Calculated properties

[PET-MAD-S 1.6 (machine-learned potential)] AsFr2Sb2 (space group Fmmm): ΔHf = -0.4 eV/atom
[r2SCAN+rVV10] Ca3N2 (space group C2/m), (100) face, film thickness 4.9 Å: ionization potential (IP) = 2.6 eV
[HSE06 hybrid DFT] ZrSiC2 (space group P3m1), Ta substituting for Zr, 1 in 9: computed largest eigenvalue gap in the neighborhood of the Fermi level = 1.298 eV, computed HOMO-LUMO gap = 0.000 eV
[PET-OMat-S (machine-learned potential)] Cu2HgGeS2Se2 (space group Fmm2), Zn substituting for Hg, 1 in 4: substitutional energy = -1.1 eV